According to r2SCAN+rVV10 shifted to the HSE06 gap, tetragonal FrLiI₂ (P4/nmm, tetragonal) has a photon energy at which the direct absorption coefficient reaches 1 μm⁻¹ of 4.82 eV, a computed absorption onset energy minus bandgap of 0.41 eV, a photon energy at which the direct absorption coefficient reaches 10 μm⁻¹ of 5.54 eV, an α_dir(589 nm) of 0.00 per μm and an ideal PCE at 0.5 μm absorber thickness (direct transitions only) of 0.0 %.

According to r2SCAN shifted to the HSE06 gap, triclinic Ca₂Te₃O₈ (P1̄, triclinic) has a photon energy at which the direct absorption coefficient reaches 1 μm⁻¹ of 4.40 eV, a computed absorption onset energy minus bandgap of 0.06 eV, a photon energy at which the direct absorption coefficient reaches 10 μm⁻¹ of 4.68 eV, an α_dir(589 nm) of 0.00 per μm and an ideal PCE at 0.5 μm absorber thickness (direct transitions only) of 0.0 %.

At the r2SCAN shifted to the HSE06 gap level, trigonal AlPaVO₆ (P312, trigonal) shows a photon energy at which the direct absorption coefficient reaches 1 μm⁻¹ of 2.91 eV, a computed absorption onset energy minus bandgap of 0.16 eV, a photon energy at which the direct absorption coefficient reaches 10 μm⁻¹ of 3.06 eV, an α_dir(589 nm) of 0.00 per μm and an ideal PCE at 0.5 μm absorber thickness (direct transitions only) of 4.7 %.

At the r2SCAN shifted to the HSE06 gap level, K2Ag2GeS4 (Fddd) shows a photon energy at which the direct absorption coefficient reaches 1 μm⁻¹ of 3.17 eV, a computed absorption onset energy minus bandgap of 0.38 eV, a photon energy at which the direct absorption coefficient reaches 10 μm⁻¹ of 3.68 eV, an α_dir(589 nm) of 0.00 per μm and an ideal PCE at 0.5 μm absorber thickness (direct transitions only) of 2.6 %.

At the r2SCAN shifted to the HSE06 gap level, orthorhombic BaMg₂Ti₂O₇ (Imm2, orthorhombic) shows a photon energy at which the direct absorption coefficient reaches 1 μm⁻¹ of 4.55 eV, a computed absorption onset energy minus bandgap of 0.71 eV, a photon energy at which the direct absorption coefficient reaches 10 μm⁻¹ of 4.74 eV, an α_dir(589 nm) of 0.00 per μm and an ideal PCE at 0.5 μm absorber thickness (direct transitions only) of 0.0 %.

According to r2SCAN shifted to the HSE06 gap, orthorhombic Mg₂SiO₄ (magnesium orthosilicate) (Cmc2₁, orthorhombic) has a photon energy at which the direct absorption coefficient reaches 1 μm⁻¹ of 6.85 eV, a computed absorption onset energy minus bandgap of 0.10 eV, a photon energy at which the direct absorption coefficient reaches 10 μm⁻¹ of 7.82 eV, an α_dir(589 nm) of 0.00 per μm and an ideal PCE at 0.5 μm absorber thickness (direct transitions only) of 0.0 %.

According to r2SCAN shifted to the HSE06 gap, monoclinic Ag₂HgGeF₈ (P2/m, monoclinic) has a photon energy at which the direct absorption coefficient reaches 1 μm⁻¹ of 3.28 eV, a computed absorption onset energy minus bandgap of 0.40 eV, a photon energy at which the direct absorption coefficient reaches 10 μm⁻¹ of 5.02 eV, an α_dir(589 nm) of 0.00 per μm and an ideal PCE at 0.5 μm absorber thickness (direct transitions only) of 2.6 %.

At the r2SCAN shifted to the HSE06 gap level, monoclinic Na₃In₂GaO₆ (C2/m, monoclinic) shows a photon energy at which the direct absorption coefficient reaches 1 μm⁻¹ of 4.35 eV, a computed absorption onset energy minus bandgap of 0.45 eV, a photon energy at which the direct absorption coefficient reaches 10 μm⁻¹ of 4.81 eV, an α_dir(589 nm) of 0.00 per μm and an ideal PCE at 0.5 μm absorber thickness (direct transitions only) of 0.0 %.